Ni<sub>5</sub>GeSi [P4/mmm], (110) plane strained biaxially by +1% / r²SCAN / near-Fermi-level density of states (DOS, window half-width ≈ 0.2 eV): 0.259 states/eV per atom / strain energy per atom: 2.358 meV per atom / mean in-plane stress σ<sub>∥</sub> (positive = tensile): 3.297 GPa